With TASK, we obtain for interstitial O near the interface of amorphous HfO2 on amorphous InGa3Zn2O8 (2.5 Å into the amorphous HfO2 from interface 1, bonded to 2 Hf + 1 O at charge +2, bonded to 3 Hf + 1 Zn at charge -2) (remark: one site in one model; one charge is only metastable; the glass itself may hold the carrier; the defect moves or rebonds away from this site; the same calculation in HSE06 missed its lab check) an Et − Ev (+1/0), a-InGa3Zn2O8 of 0.21 eV.